Computed values

compound	space group	theory	computed widest gap near the Fermi level [eV]	computed gap between filled and empty levels [eV]
SnGeSi4	I-4m2	hybrid DFT (HSE06)	0.807	0.807